{"compound": "CO2", "space_group": "P42/mnm", "system": "(103) surface", "method": "r2SCAN meta-GGA", "surface energy [J/m²]": 0.06}
{"compound": "rock-salt RbF", "space_group": "Fm-3m", "system": "(110) surface", "method": "r2SCAN meta-GGA", "surface energy [J/m²]": 0.30}